Simulation summary

* amorphous 1:2:1 indium-gallium-zinc oxide, Ga atom (bonded to 4 O; 2.93 Å from the defect) at an O vacancy (charge +2; the missing O was bonded to 2 Ga and 1 Zn; nearest metals Zn at 2.1 Å, Ga at 2.7 Å, Ga at 2.9 Å, Ga at 3.3 Å and Ga at 3.3 Å): HSE06 on r2SCAN geometries (remark: such values missed their lab check; a learned potential made the glass; includes a lasting rearrangement of the glass) ⁷¹Ga QCC (C_Q) -35.6 MHz
* aqueous oxidation of the Ge-H bond of GeH(GeH3)2-H (a cluster model of germanium) by H2O2 with HCl, 3 extra explicit H2O, preassociated etchant at 1 mol/L, concerted oxidation: PBE0-D3(BJ)/SMD//B3LYP-D4 (remark: this method missed its lab check; B3LYP-D4 and ωB97M-V disagree, so the saddle may be misplaced; ωB97M-V's barriers for Ge and SiGe are far above those from measured etch rates) Gibbs free energy of activation ΔG‡ at 25 °C for the greatest climb from the reactants or any previously reached minimum 104.0 kJ/mol, base-10 logarithm of the per-bond Eyring rate in s⁻¹ at 25 °C and a pre-associated etchant concentration of 1 mol L⁻¹ -5.4
* α-cristobalite SiO₂(101) with single silanols (one OH per surface Si) at 4.9 per nm², reaction O-SiCl3* + NH3 → O-SiCl2(NH2)* + HCl (co-reactant's ligand exchange; following O-H* + SiCl4 → O-SiCl3* + HCl; the grafted Si is bonded to one O of the surface), in-plane supercell area 1.63 nm²: transition-state theory on r2SCAN+rVV10 (remark: this method missed its lab check on barriers; the products lie above the transition state) log10 of the gas-surface reaction rate in s⁻¹ per free site at a reactant gas pressure of 1 Torr and 100 °C 3.9, log10 of the gas-surface reaction rate in s⁻¹ per free site at a reactant gas pressure of 1 Torr and 200 °C 3.7, log10 of the gas-surface reaction rate in s⁻¹ per free site at a reactant gas pressure of 1 Torr and 300 °C 3.6, log10 of the gas-surface reaction rate in s⁻¹ per free site at a reactant gas pressure of 1 Torr and 400 °C 3.6, log₁₀ of the first-order rate constant for reaction from the adsorbed state, in s⁻¹, at 100 °C 5.2, log₁₀ of the first-order rate constant for reaction from the adsorbed state, in s⁻¹, at 200 °C 6.9
* gaseous AlMe2Br, name: bromodimethylaluminium: ωB97M-V//ωB97X-D3(BJ) rms radius of the added electron's orbital at the anion equilibrium geometry 2.3 Å